First-principles data

With HSE06, we obtain for Cu$_{2}$GeP$_{2}$Cl$_{2}$ in Fmm2 a calculated band gap of 0.00 eV.

Calculations on Si$_{2}$CGe in P$\bar{4}$m2 with PBEsol yield a volume of 15.0 Å³/atom.